First-principles data

gaseous NbF5(NCMe), name: (acetonitrile)pentafluoroniobium by ωB97M-V//ωB97X-D3(BJ) => weight of F-centered 2p orbitals in the vertical-ionization hole orbital 66 %, weight of N-centered 2p orbitals in the vertical-ionization hole orbital 17 %, weight of C-centered 2p orbitals in the vertical-ionization hole orbital 13 %, RMS radius of the vertically ionized orbital 2.2 angstrom